bare Mo(110) surface, reaction MoO2Cl2 → MoO2Cl* + Cl* at a full inhibitor layer of trichloro(propyl)silane (bound by Si(nPr)Cl3 → SiC3H7* + 3 Cl*; 2.0 per nm²), less one molecule per cell,, 1.54 nm² surface unit cell, gas-phase pressure of 10 Pa
functional: transition-state theory on r2SCAN+rVV10
remark: not checked against measurements; an unconfirmed saddle; the inhibitors move aside, over an unknown barrier; the reference layer relaxed to a lower form; with estimated vibrations
Arrhenius activation energy of the reaction from the adsorbed state (400 °C): 0.24 eV
log10 of the prefactor of the reaction from the adsorbed state in s⁻¹ (400 °C): 13.2
log10 of the rate constant of the reaction from the adsorbed state in s⁻¹ (400 °C): 11.4
log10 of the reverse rate constant in s⁻¹ (400 °C): 9.9
log10 of the forward rate per site in s⁻¹, ignoring the reverse reaction (400 °C): 4.2

polar orthorhombic (Pca21) HfO2 with Lu on 12.5% of the cation sites and Nb on 12.5% of the cation sites, stress-free, one quasi-random Hf24Lu4Nb4O64 cell
functional: r2SCAN meta-GGA
remark: not checked against measurements
calculated band gap (counting any defect levels): 3.38 eV

Ni_6 on the α-cristobalite SiO$_{2}$(101) surface, surface F concentration 4.9 nm⁻², most stable configuration found, no reaction with the surface
functional: HSE06+D3(BJ)//r2SCAN+rVV10
remark: the same calculation in r2SCAN+rVV10 missed its lab check; an atom lies within the surface; includes the cost of raising sunken adatoms to the surface; rests on an intact structure that is metastable against reacting with the surface; the program warned about an electronic state
binding energy per atom against isolated adatoms (positive if bound): 1.74 eV

aqueous cleavage of the Si-N bond of Si(OH)3-N(SiH3)2 (a cluster model of silicon nitride) by HO2⁻ (keeping its O-O bond), 1 M etchant, 3 more waters treated explicitly, associative channel
functional: r2SCAN-D4/SMD//B3LYP-D4
remark: this method missed its lab check; in ωB97M-V/SMD it lies below a neighboring minimum, so is no barrier from that side
Gibbs energy of the second transition state relative to the separated reactants (H transfer, 25 °C): 34.1 kJ/mol
Gibbs energy of the third transition state relative to the separated reactants (Si-N breaks, 25 °C): 44.1 kJ/mol

defect complex of an oxygen vacancy and an added nitrogen atom near the a-HfO$_{2}$/a-In$_{2}$O$_{3}$ heterointerface, 1.3 Å into the a-In$_{2}$O$_{3}$ from interface 1
functional: r2SCAN meta-GGA
remark: one site in one model; one charge is only metastable; the glass itself may hold the carrier; includes a wider rearrangement of the stack; the same calculation in HSE06 missed its lab check
transition level above valence band of amorphous In2O3 (+2/+1): 1.23 eV
transition level above valence band of amorphous In2O3 (+1/0): 1.76 eV

α-germanium telluride (space group R3m), Ta$_{\mathrm{Ge}}$
functional: HSE06 hybrid DFT
remark: a further charge may be stable; this method missed its lab check
lowest stable charge: 0.00 e

Co (cobalt) (space group P6$_{3}$/mmc), isolated [10-10] nanowire with a diameter of 0.86 nm, made, 24 atoms/cell, 300 K, I ∥ wire axis
functional: RPBE on rescaled PBEsol geometries
remark: not checked against measurements; a lower magnetic state may have been missed
ballistic conductance: 8.01 G₀
ballistic conductance per cross-sectional area: 1.01 ×10¹⁵ S/m²
ratio to the bulk's ballistic conductance per area: 0.978
ratio to the bulk's conductivity (at the same constant relaxation time): 0.888
share of the ballistic conductance in the majority spin channel: 56 %

low-density amorphous InGaZnO$_{4}$ (5.53 g/cm³), O atom (bonded to 1 In and 2 Zn; 3.50 Å from the defect) at interstitial H (charge -1; as H on metal; nearest metals Zn at 1.6 Å, Zn at 1.7 Å, Zn at 2.5 Å, Zn at 2.9 Å and Zn at 3.1 Å)
functional: LAK on r2SCAN geometries
remark: such values missed their lab check; a learned potential made the glass; usually not the lowest form at this charge; includes a lasting rearrangement of the glass
quadrupole coupling C_Q of ¹⁷O: 4.45 MHz

ordered Mg$_{0.125}$Zn$_{0.875}$Se (space group F-43m), Ti$_{\mathrm{Mg}}$, ordered alloy
functional: HSE06 hybrid DFT
remark: less sure for a partly filled d or f shell; the host's gap may be too narrow; this method missed its lab check
transition level above valence band (+2/+1): 0.39 eV
transition level below conduction band (+2/+1): 2.11 eV
transition level above valence band (+1/0): 1.52 eV
transition level below conduction band (+1/0): 0.98 eV

F-terminated Si(111) (one F per top-layer Si atom), Cl atom (in Cl3Hf; bonded to Hf; one of 3 alike) of reacted HfCl4 (split into Cl3FHf (with F from the slab, on F) and Cl (on Si)), adsorption density 0.87 nm⁻²
functional: r2SCAN+rVV10
remark: an idealized termination; other products may be lower
bond length Cl-Hf: 2.31 Å
height above the adsorbate-free surface's top heavy atom: 2.5 Å

Ta$_{3}$Ga$_{2}$ (space group P4/mbm), r2SCAN-relaxed structure
functional: HSE06 + Boltzmann transport with a constant mean free path
remark: the same calculation in r2SCAN missed its lab check; so anisotropic that a polycrystal's value can lie far from the mean
ordinary weak-field Hall coefficient at 295 K (negative if electron-like) (field along a): 4.93 ×10⁻¹⁰ m³/C
ordinary weak-field Hall coefficient at 295 K (negative if electron-like) (field along c): -2.30 ×10⁻¹⁰ m³/C
ordinary weak-field Hall coefficient at 295 K (negative if electron-like) (averaged over directions): 2.52 ×10⁻¹⁰ m³/C

gaseous (CH3)3COCO
functional: ωB97M-V//ωB97X-D3(BJ)
remark: not checked against measurements
adiabatic electron affinity: 1.32 eV

an O vacancy near the interface of amorphous Al2O3 on amorphous In3GaZn2O8, 2.6 Å into the amorphous In3GaZn2O8 from interface 1, total charge 0, reaction: the O vacancy + H2 → 2 H on its cations
functional: r2SCAN+rVV10
remark: one path at one site in one model; not checked against measurements
energy of the transition state relative to the neutral site alone and H2 in the gas: 1.30 eV
energy of the final state relative to the neutral site alone and H2 in the gas: 0.41 eV

vapor-phase abstraction reaction of Ti(CH$_{3}$)Cl$_{3}$ with hydrogen atoms producing Ti(CH$_{3}$)Cl$_{2}$ and HCl
functional: CCSD(T)//ωB97X-D3(BJ)
remark: the same calculation in ωB97M-V missed its lab check on activation energies; a far lower saddle may exist; its basis overbinds saddles with such heavy atoms, so the barrier is probably too low
activation enthalpy at 298 K (from separated reactants, doublet path): 8.6 kJ/mol

Cu (copper) (space group Fm-3m), self-supporting film (orientation (111), thickness 1.86 nm), slab of 9 atomic layers, ordered O adlayer (9 atoms/nm²) on the top surface
functional: RPBE on rescaled r2SCAN geometries
remark: this method missed its lab check on elements' work functions
work function (mean of the top and bottom faces): 5.51 eV

bare β-Ga2O3(010), surface Ga atom (bonded to 3 O, and to O of the adsorbate; 0.1 Å below the adsorbate-free surface's top heavy atom) beside the adsorbed product of the step MoO2Cl2 → MoO2Cl* + Cl*, coverage 0.73 per nm²
functional: HSE06 ΔSCF on r2SCAN+rVV10 geometries
remark: its lab check passed, but had no case like this; the surface is metastable, as it has a lower form; the product may have lower forms
core-level Ga 2p3/2 binding-energy shift (relative to the substrate's own line): -0.16 eV